Calculated properties

With a learned potential, in random cells that it relaxed and DFT didn't, we obtain for ordered BeGe0.5Si0.5P2 (I-4, No. 82) (pair: Ge Si) an ordering energy by a learned potential, in cells that it relaxed and DFT didn't of 0.0 meV per atom. Calculations on Ca2Cu2Ga (Immm) (pair: Cu Ga) with a learned potential, in random cells that it relaxed and DFT didn't yield an ordering energy by a learned potential, in cells that it relaxed and DFT didn't of 43 meV per atom.